[r2SCAN+rVV10] (101) surface of α-cristobalite SiO2 with a single-silanol density of 4.9 nm⁻², etch step (*O)3Ge(OH) + HF(g) + H2O(g) → (*O)3GeF + H2O(g) + H2O(g) (HF replacing OH, with H2O as the proton's relay; Ge in place of the reacting Si atom), 1.63 nm² cell: interatomic distance between the newly bonded Ge and F atoms in the product = 1.71 Å
[DFT-r2SCAN] a-InGaZnO4 (low density, 4.75 g/cc), O atom (bonded to 2 In, 1 Ga and 1 Zn; 2.70 Å from the defect) at an O vacancy holding one H (charge -1; as H on metal; the missing O was bonded to 1 In and 2 Ga; nearest metals Ga at 1.6 Å, Ga at 1.8 Å, In at 2.3 Å, Zn at 3.2 Å and Zn at 3.2 Å) (remark: not checked against measurements; a learned potential made the glass; metals trap two of the electrons, and in HSE06 such forms are almost never as stable as charge +1; without the cell's charged background, about 0.2 eV higher per unit of positive charge; with the core hole its sign may differ): initial-state oxygen 1s core-electron binding energy minus its mean value in the film without defects = -0.17 eV, initial-state ΔBE(O 1s) vs. the same atom without the defect = -0.31 eV